Calculated properties

formula; symmetry; method; formation energy from the elements [eV per atom]
Ba2Pt6InAs; R-3m; r²SCAN; -0.7
Cs2TmZn3F12; R-3m; r²SCAN; -3.0
Ba2Sr6MnTi7O22; Cmm2; r2SCAN+U; -3.3
K2RhPu3O12; P1; r2SCAN+U; -2.2